Computed values

At the r²SCAN, of the electrons alone, at long wavelengths level, SrCd₂As₂ (P-3m1, no. 164) shows a refractive index of 3.370 and a birefringence of 0.243. According to r²SCAN, of the electrons alone, at long wavelengths, MgSiO3 (Pbca) has a refractive index of 1.654 and a birefringence of 0.008. Experimentally, it has a refractive index of 1.659 (enstatite, at 589 nm, mean index) and a size of the birefringence of 0.009 (enstatite (orthorhombic)). According to r²SCAN, of the electrons alone, at long wavelengths, tin(II) sulfate (Pnma, no. 62) has a refractive index of 1.784 and a birefringence of 0.083. According to PBEsol, of the electrons alone, at long wavelengths, Sr2ScTaO6 (P21/c) has a refractive index of 2.173 and a birefringence of 0.009. At the r²SCAN, of the electrons alone, at long wavelengths level, SmZr₂F₁₁ (Ibam, no. 72) shows a refractive index of 1.530 and a birefringence of 0.039. At the PBEsol, of the electrons alone, at long wavelengths level, lead monosulfide (Cmcm, no. 63) shows a refractive index of 3.944 and a birefringence of 0.803. In experiments on PbS (galena, Fm-3m), the refractive index is 4.3 (single crystal, absorbing crystal). According to r²SCAN, of the electrons alone, at long wavelengths, CaMg₂AsN (P4/mmm, no. 123) has a refractive index of 3.242 and a birefringence of 0.438. According to r²SCAN, of the electrons alone, at long wavelengths, K₂NbO₃(OH) (Pc, no. 7) has a refractive index of 1.917 and a birefringence of 0.211. At the r²SCAN, of the electrons alone, at long wavelengths level, tripotassium orthovanadate (P2₁3, no. 198) shows a refractive index of 1.638 and a birefringence of 0.000. At the r²SCAN, of the electrons alone, at long wavelengths level, TbScS₃ (Pnma, no. 62) shows a refractive index of 2.696 and a birefringence of 0.084. According to r²SCAN, of the electrons alone, at long wavelengths, Bi₄MgNb₂O₁₂ (Fmm2, no. 42) has a refractive index of 2.310 and a birefringence of 0.087. At the r²SCAN, of the electrons alone, at long wavelengths level, La₂WO₆ (P2/c, no. 13) shows a refractive index of 2.138 and a birefringence of 0.099. At the r²SCAN, of the electrons alone, at long wavelengths level, LiLa₂SbO₆ (R-3, no. 148) shows a refractive index of 2.059 and a birefringence of 0.063. At the r²SCAN, of the electrons alone, at long wavelengths level, rubidium tetraperoxoniobate (I-42m, no. 121) shows a refractive index of 1.634 and a birefringence of 0.001. According to r²SCAN, of the electrons alone, at long wavelengths, Tl₂HfF₆ (F-43m, no. 216) has a refractive index of 1.552 and a birefringence of 0.000. According to r²SCAN, of the electrons alone, at long wavelengths, MgSb₂O₄ (P4₂/mbc, no. 135) has a refractive index of 2.051 and a birefringence of 0.081.